First-principles data

[PET-MAD-S 1.6 (machine-learned potential)] NaClF2 [R-3m]: volume = 15.9 Å³ per atom